DFT results

gaseous Nb(NH2)4, name: tetraamidoniobium | ωB97M-V//ωB97X-D3(BJ) | Nb 4d character of the vertically ionized orbital 84 % | H 1s character of the vertically ionized orbital 12 % | √⟨r²⟩ of the orbital emptied upon vertical ionization 1.4 angstrom
gaseous NbBr3, name: niobium tribromide | ωB97M-V//ωB97X-D3(BJ) | Nb 4d character of the vertically ionized orbital 72 % | Br 4p character of the vertically ionized orbital 24 % | residual weight of the vertically ionized orbital after projecting out the occupied free-atom shells 4 % | √⟨r²⟩ of the orbital emptied upon vertical ionization 1.6 angstrom